* orthorhombic CdMg2TeSe2 (Cmc21), (110) surface plane: r2SCAN r2SCAN molecular adsorption energy of H2 -0.10 eV
* tetragonal Ti4MgN5 (I4/m), (001) surface plane: r2SCAN r2SCAN molecular adsorption energy of H2 -0.07 eV
* orthorhombic Hf3CN2 (Immm), (010) surface plane: r2SCAN r2SCAN molecular adsorption energy of H2 -0.13 eV
* monoclinic WSrBa2O6 (C2/m), (010) surface plane: r2SCAN r2SCAN molecular adsorption energy of H2 -0.16 eV
* tetragonal La4Sb2Te (I-42d), (001) surface plane: r2SCAN r2SCAN molecular adsorption energy of H2 -0.19 eV
* YFeH4 (Cmcm), (010) surface: r2SCAN r2SCAN molecular adsorption energy of H2 -0.13 eV
* monoclinic Nb2TiC2 (C2/c), (10-1) surface plane: r2SCAN r2SCAN molecular adsorption energy of H2 -0.22 eV
* tetragonal CdBeGe2As4 (I-4), (100) surface plane: r2SCAN r2SCAN molecular adsorption energy of H2 -0.05 eV
* double perovskite strontium yttrium tantalate, (10-1) surface plane: r2SCAN r2SCAN molecular adsorption energy of H2 -0.15 eV
* tetragonal InScS3 (I41/amd), (001) surface plane: r2SCAN r2SCAN molecular adsorption energy of H2 -0.14 eV
* orthorhombic Gd2Li2Sb2Se9 (Pbam), (100) surface plane: r2SCAN r2SCAN molecular adsorption energy of H2 -0.14 eV
* orthorhombic Zr4CN (Imma), (110) surface plane: r2SCAN r2SCAN molecular adsorption energy of H2 -0.24 eV